Simulation summary

diamond-cubic Ge (space group Fd3̄m, No. 227), (S_Ge + Oᵢ) complex, at the measured lattice, charge +1, Cs symmetry, atom: the defect's O, with 2 Ge as neighbours by DFT-r2SCAN (remark: the cell may be too small) -> Ge–O–Ge bond angle 133 deg